Simulation summary

## ordered Mo$_{0.4}$W$_{0.6}$C (space group No. 38), on the lattice of Ta2W3C5
HSE06 results
computed E$_{g}$: 0.00 eV